{"formula": "AgInSnTe4", "sg": "I-4", "xc": "PBEsol", "elastic stiffness constant C13 [GPa]": 22.18, "elastic stiffness constant C33 [GPa]": 41.11, "elastic stiffness constant C44 [GPa]": 20.00, "ν_H": 0.276, "polycrystalline longitudinal elastic wave velocity v_l [km s⁻¹]": 2.813, "polycrystalline transverse sound velocity [km s⁻¹]": 1.565}
{"formula": "Pt3 Ta1", "sg": "P4/mmm", "xc": "PBEsol", "elastic stiffness constant C13 [GPa]": 204.7, "elastic stiffness constant C33 [GPa]": 426.2, "elastic stiffness constant C44 [GPa]": 119.8, "direction-averaged ω_p [eV]": 6.932, "basal-plane Drude plasma energy ħω_p [eV]": 7.834, "intraband plasma energy for polarisation parallel to the c axis [eV]": 4.625}
{"formula": "Bi1 Ta1 Ti2", "sg": "P4/mmm", "xc": "r2SCAN", "elastic stiffness constant C13 [GPa]": 80.00, "elastic stiffness constant C33 [GPa]": 234.3, "elastic stiffness constant C44 [GPa]": 71.08, "ν_H": 0.279, "polycrystalline longitudinal elastic wave velocity v_l [km s⁻¹]": 4.558, "polycrystalline transverse sound velocity [km s⁻¹]": 2.523}
{"formula": "Ag1 La3", "sg": "P4/mmm", "xc": "PBEsol", "elastic stiffness constant C13 [GPa]": 29.19, "elastic stiffness constant C33 [GPa]": 39.73, "elastic stiffness constant C44 [GPa]": 30.27, "direction-averaged ω_p [eV]": 4.590, "basal-plane Drude plasma energy ħω_p [eV]": 4.809, "intraband plasma energy for polarisation parallel to the c axis [eV]": 4.118}
{"formula": "RbCoF6", "sg": "R-3m", "xc": "PBEsol", "elastic stiffness constant C13 [GPa]": 6.85, "elastic stiffness constant C33 [GPa]": 35.12, "elastic stiffness constant C44 [GPa]": 3.27, "ν_H": 0.328, "polycrystalline longitudinal elastic wave velocity v_l [km s⁻¹]": 2.603, "polycrystalline transverse sound velocity [km s⁻¹]": 1.317}
{"formula": "Mg1 O1 Sr1 Te1", "sg": "P6₃mc", "xc": "vdW-DF2", "elastic stiffness constant C13 [GPa]": 26.97, "elastic stiffness constant C33 [GPa]": 66.91, "elastic stiffness constant C44 [GPa]": 24.05, "ν_H": 0.274, "polycrystalline longitudinal elastic wave velocity v_l [km s⁻¹]": 4.285, "polycrystalline transverse sound velocity [km s⁻¹]": 2.393}
{"formula": "Al1 Mg1 Ni2", "sg": "P4/mmm", "xc": "r2SCAN", "elastic stiffness constant C13 [GPa]": 114.5, "elastic stiffness constant C33 [GPa]": 175.4, "elastic stiffness constant C44 [GPa]": 103.6, "ν_H": 0.304, "polycrystalline longitudinal elastic wave velocity v_l [km s⁻¹]": 6.215, "polycrystalline transverse sound velocity [km s⁻¹]": 3.301}
{"formula": "Li2Ba2SbBi", "sg": "P-6m2", "xc": "optB88-vdW", "elastic stiffness constant C13 [GPa]": 18.93, "elastic stiffness constant C33 [GPa]": 43.57, "elastic stiffness constant C44 [GPa]": 26.22, "ν_H": 0.190, "polycrystalline longitudinal elastic wave velocity v_l [km s⁻¹]": 3.458, "polycrystalline transverse sound velocity [km s⁻¹]": 2.139}
{"formula": "Co8 Cr1 Mo1", "sg": "P4/m", "xc": "PBEsol", "remark": "doubtful", "elastic stiffness constant C13 [GPa]": 192.0, "elastic stiffness constant C33 [GPa]": 350.9, "elastic stiffness constant C44 [GPa]": 178.1, "maximum atom-resolved spin moment [Bohr magnetons]": 1.115, "ν_H": 0.276, "polycrystalline longitudinal elastic wave velocity v_l [km s⁻¹]": 6.492}
{"formula": "Pd1 Te1 Y2", "sg": "R3m", "xc": "PBEsol", "elastic stiffness constant C13 [GPa]": 57.47, "elastic stiffness constant C33 [GPa]": 115.7, "elastic stiffness constant C44 [GPa]": 44.26, "direction-averaged ω_p [eV]": 2.206, "basal-plane Drude plasma energy ħω_p [eV]": 2.235, "intraband plasma energy for polarisation parallel to the c axis [eV]": 2.147}
{"formula": "Na3 P2 Sb1 Sr3", "sg": "P6̄2m", "xc": "PBEsol", "elastic stiffness constant C13 [GPa]": 20.23, "elastic stiffness constant C33 [GPa]": 82.24, "elastic stiffness constant C44 [GPa]": 30.32, "ν_H": 0.197, "polycrystalline longitudinal elastic wave velocity v_l [km s⁻¹]": 4.566, "polycrystalline transverse sound velocity [km s⁻¹]": 2.806}
{"formula": "Cu3 Hf1 Ti2", "sg": "P3̄m1", "xc": "PBEsol", "elastic stiffness constant C13 [GPa]": 119.9, "elastic stiffness constant C33 [GPa]": 197.2, "elastic stiffness constant C44 [GPa]": 29.64, "maximum atom-resolved spin moment [Bohr magnetons]": 0.704, "ν_H": 0.392, "polycrystalline longitudinal elastic wave velocity v_l [km s⁻¹]": 4.613}
{"formula": "Cu2 Ga1 Sc1 Se4", "sg": "I4̄2m", "xc": "PBEsol", "elastic stiffness constant C13 [GPa]": 58.93, "elastic stiffness constant C33 [GPa]": 78.63, "elastic stiffness constant C44 [GPa]": 15.23, "ν_H": 0.420}
{"formula": "Cu2 Fe1 In4", "sg": "I4/mmm", "xc": "PBEsol", "remark": "not the ground state", "elastic stiffness constant C13 [GPa]": 79.29, "elastic stiffness constant C33 [GPa]": 143.1, "elastic stiffness constant C44 [GPa]": 38.39, "maximum atom-resolved spin moment [Bohr magnetons]": 1.429, "ν_H": 0.324, "polycrystalline longitudinal elastic wave velocity v_l [km s⁻¹]": 4.075}
{"formula": "Be1 H1 P1 Sr1", "sg": "P3m1", "xc": "PBEsol", "elastic stiffness constant C13 [GPa]": 32.56, "elastic stiffness constant C33 [GPa]": 105.5, "elastic stiffness constant C44 [GPa]": 61.79, "ν_H": 0.177, "polycrystalline longitudinal elastic wave velocity v_l [km s⁻¹]": 6.349, "polycrystalline transverse sound velocity [km s⁻¹]": 3.978}
{"formula": "I1 P1 Te1", "sg": "P3m1", "xc": "LDA", "elastic stiffness constant C13 [GPa]": 15.52, "elastic stiffness constant C33 [GPa]": 35.63, "elastic stiffness constant C44 [GPa]": 14.50, "ν_H": 0.239}